First-principles data

Compound & Space group & Case & Method & Remark & Result \\
\hline
a shorted capacitor of wurtzite Al0.67Sc0.33N (0001) between Al(111) electrodes & - & 8 cation planes thick, ordered alloy with zigzag chains of the rarer cation, fcc Al strained to fit the film, abrupt single-domain model, with 1/3 N added for each outermost cation at its top interface, polarized toward the top interface & PBEsol with a finer k-mesh on r2SCAN+rVV10 geometries & the same calculation in HSE06 missed its lab check; an electrode reconstructed & E$_C$ − E$_F$ at the interface that the polarisation points away from 0.62 eV; Φ$_n$ (P pointing toward the interface) 0.62 eV; hole SBH at the interface on the tail side of the polarization vector 2.20 eV; p-type SBH (polarization into the interface) 2.20 eV \\
wurtzite AlN & P63mc & Si on N's site, charge -1, no free-carrier scattering, 1e20 defects/cm³ & r2SCAN + T-matrix and Boltzmann transport & this method missed its lab check on dopants that give free carriers; the defect's scattering is probably a little low; the change in the bonds probably reaches beyond the atoms calculated & mean phonon scattering rate at 2 THz due solely to defect-induced IFC changes 0.84 ns⁻¹; mean phonon scattering rate at 3 THz due solely to defect-induced IFC changes 5.5 ns⁻¹; mean phonon scattering rate at 4 THz due solely to defect-induced IFC changes 27 ns⁻¹; mean phonon scattering rate at 6 THz due solely to defect-induced IFC changes 210 ns⁻¹; mean phonon scattering rate at 8 THz due solely to defect-induced IFC changes 150 ns⁻¹; mean phonon scattering rate at 12 THz due solely to defect-induced IFC changes 130 ns⁻¹ \\
CBrI$_2$⁺ + Br dissociation channel of the isolated, rearranged CBr$_2$I$_2$⁺ ion & - & - & ωB97M-V//ωB97X-D3(BJ) & not checked against measurements & dissociation energy D_0 0.62 eV \\
HCl adsorbed on GaN(10-10), with one OH on each top Ga and one H on each top N & - & coverage 1.01 per nm², reacted: split into Cl (unbound) and H (on O), 1 Cl-H bond opened & rev-vdW-DF2//r2SCAN+rVV10 & not checked against measurements & ΔE$_{ads}$, reactive, from the gas phase (exothermic < 0) -0.85 eV \\
amorphous InGaZnO$_4$ cooled from the melt at 3 K/ps & - & In atom (with a share of the trapped electrons; neighbours O at 2.14, 2.19, 2.26 and 2.43 Å; nearest metal Ga at 2.67 Å; 2.54 Å from the defect) at interstitial H (charge -1; as a hydroxyl; nearest metals Ga at 2.4 Å, In at 2.5 Å, Zn at 2.6 Å, In at 2.6 Å and Ga at 3.5 Å) & LAK ΔSCF on r2SCAN geometries & not checked against measurements; a learned potential made the glass; metals trap two of the electrons, and in HSE06 such forms are almost never as stable as charge +1; includes a lasting rearrangement of the glass; without the cell's charged background, about 0.2 eV higher per unit of positive charge & indium 3d core-level binding energy minus its mean value in the film without defects -0.06 eV \\
silicon & - & C$_{\mathrm{i}}$-C$_{\mathrm{i}}$ pair, charge -1, C2h symmetry, local vibrational mode: the highest of 5, shared by the defect's C and C & RPBE at r2SCAN's lattice & - & harmonic vibrational frequency (64-site supercell, single k-point) 1138 cm-1 \\
Ca3Cu2Al7 & R-3m & r2SCAN structure & PBEsol + Boltzmann transport with a constant mean free path & not checked against measurements & orbital contribution to the transverse MR ratio (3-axis avg., B·λ = 100 T·nm) 3.1 %; orbital contribution to the transverse MR ratio (3-axis avg., B·λ = 1000 T·nm) 62 %; longitudinal orbital MR (three-axis average, field × mean free path = 100 T nm) 1.1 %; longitudinal orbital MR (three-axis average, field × mean free path = 1000 T nm) 19 % \\
indium zinc oxide (amorphous, 1 In per 5 Zn) & - & O atom (bonded to 2 In and 2 Zn; 3.76 Å from the defect) at interstitial H (charge +1; as a hydroxyl; nearest metals Zn at 2.3 Å, Zn at 2.4 Å, Zn at 2.4 Å, Zn at 2.5 Å and Zn at 2.9 Å) & HSE06 on r2SCAN geometries & such values missed their lab check; a learned potential made the glass; includes a lasting rearrangement of the glass & C_Q(¹⁷O) -2.73 MHz \\